Calculated properties

180° wall with an (010) wall plane in the polar o-phase (Pca2_1) of HfO2, Pbca-type wall configuration (polar layers in register, tetragonal pattern reversed) at a biaxial strain of -1% across the polar axis
functional: DFT (PBEsol)
remark: not checked against measurements
change in polarization across the wall (with oxygen crossing the cation plane): 134.5 μC/cm²

NH⁻ + CH⁺ ion-pair channel of gas-phase HCNH under electron impact, parent molecule: iminomethyl radical
functional: B2GP-PLYP-D3(BJ)//ωB97X-D3(BJ)
remark: not checked against measurements
thermochemical threshold energy at 0 K: 17.50 eV

zinc-blende gallium monophosphide in F-43m, no. 216, Va_P center, charge -2, spin 1/2, about C2 symmetry, nucleus: Ga with 4 P at 2.37 to 2.39 Å, 4.26 Å from the atom with the most spin, mean of 2 alike
functional: DD-PBE0 on HSE06 geometries
remark: this charge is never the stable one
net spin on the atom (in its Voronoi cell): 0.028 electrons

one O2 molecule on free-standing pristine graphene
functional: rev-vdW-DF2 on r²SCAN+rVV10 geometries
remark: r2SCAN+rVV10 missed its lab check on the few such cases measured; bonds of the sheet break open; one such state, which may not be the lowest
energy relative to the free gas (dissociated and chemisorbed): 0.23 eV

SiHFBr⁻ + I dissociation channel of electron attachment to an isolated SiHFBrI molecule
functional: B2GP-PLYP-D3(BJ)//ωB97X-D3(BJ)
remark: not checked against measurements
thermochemical threshold energy at 0 K: 1.07 eV

Mo(OH)Cl4* + H* → MoCl4* + H2O* on Si-terminated tetragonal MoSi2(112)
functional: rev-vdW-DF2
remark: this method puts whole depositions too far uphill
reaction energy (each species adsorbed separately): 1.17 eV

interstitial N2 molecule in amorphous In-Ga-Zn oxide (In:Ga:Zn = 2:1:3), site: beside a void, species at charge 0: N2 molecule, metal bonds: none for one N and Zn at 2.20 Å for the other, Fermi level: CBM, reference: N2 gas
functional: hybrid DFT (HSE06)
remark: a learned potential made the glass; not checked against measurements; without dispersion; one site in one model
formation energy (charge 0): 1.79 eV

alpha-Al2O3 in R-3c, vacancy of O next to interstitial H, charge 0, spin 1/2, about C1 symmetry, nucleus: Al with 1 H at 1.65 Å and 5 O at 1.85 to 2.00 Å, 3.43 Å from the atom with the most spin
functional: hybrid DFT (HSE06)
remark: this charge is never the stable one; the isotropic part lacks core polarization
isotropic ²⁷Al hyperfine coupling a: 243 MHz
axial ²⁷Al hyperfine coupling b (A∥ = a + 2b): 11.3 MHz